1. MnP-type IrSi (Pnma), (001) surface, 12.5 Å film: DFT (PBEsol) surface energy 2.5 J/m²
2. YSc$_{2}$InN$_{4}$ (yttrium scandium indium nitride) (I4/mmm), (100) facet, 9.3 Å slab: DFT-LDA (remark: doubtful: it includes the strain energy of another functional's geometry) surface energy 1.2 J/m²